Computed values

## SiO2(101) surface (α-cristobalite) bearing 4.9 OH/nm² as single silanols, reaction O-WF5* + AlMe3 → O-WMeF4* + AlMe2F (ligand swap with a co-reactant; following O-H* + WF6 → O-WF5* + HF; the grafted W is bonded to one O of the surface), 1.63 nm² slab cell
r²SCAN+rVV10 results
length of the newly formed W-C bond in the product: 2.11 Å